Cs2TlAs5S9 (space group P1) by DFT-r2SCAN => net moment 0.00 μB per atom
HfZr2I2Br4 (space group Cm) by rev-vdW-DF2 => net moment 0.00 μB per atom
Pb3InS3Br (space group P3m1) by r2SCAN with spin-orbit coupling => spin splitting at the valence edge in r2SCAN 0.000 meV, Rashba coefficient of the valence edge in r2SCAN 0.39 eV Å, share of the valence edge's spins on one axis in r2SCAN 50 %, spin splitting at the conduction edge in r2SCAN 89 meV, Rashba coefficient of the conduction edge in r2SCAN 1.53 eV Å
SrHgO2 (space group R-3m) by DFT-r2SCAN => electronic permittivity 3.57, lowest optical vibration at Γ 95 cm⁻¹, highest vibration at Γ, with the longitudinal shift 707 cm⁻¹, lowest polar vibration 95 cm⁻¹, static birefringence 0.37
ZrRh6Si4 (space group P-6m2) by isotropic Eliashberg theory in PBEsol => superconducting temperature by isotropic Eliashberg theory 0.0 K
high-temperature BaSiO3 by DFT-r2SCAN => electronic permittivity 2.84, lowest optical vibration at Γ 40 cm⁻¹, highest vibration at Γ, with the longitudinal shift 1080 cm⁻¹
CaCo2PtO6 (space group Cmcm) by DFT-r2SCAN => density 6.27 g/cm³, energy above competing phases 15 meV/atom, cohesive energy 4.98 eV/atom
Cs2Cu2TiSe4 (space group P42/mcm) by r2SCAN+rVV10 => energy of formation -1.15 eV per atom
Ca2ReH7 (space group Imm2) by DFT-r2SCAN => density 4.32 g/cm³, energy above competing phases -94 meV/atom, cohesive energy 3.34 eV/atom
LaNi2Sb2 (space group P4/nmm) by DFT-PBEsol => net moment 0.00 μB per atom
RbCl3 (space group P212121) by r2SCAN+rVV10 => energy of formation -1.29 eV per atom
BaAgSn3 (space group I4mm) by DFT-PBEsol => volume 28.0 Å³ per atom
Ba2MnZn2As2O2 (space group I4/mmm) by DFT-r2SCAN (remark: the magnetic order is undecided) => largest atomic moment 3.99 μB, magnetisation 0.00 T, size of the spin polarisation at Fermi level 0.0 %, lead of parallel spins over the best other order -3 meV per magnetic atom
TiRe2Si (space group Fm-3m) by BEEF-vdW => energy of formation -0.29 eV per atom
BaMo2N4 (space group I-4) by DFT-r2SCAN => net moment 0.00 μB per atom
Ba2PdAl7 (space group P4mm) by DFT-r2SCAN => volume 23.0 Å³ per atom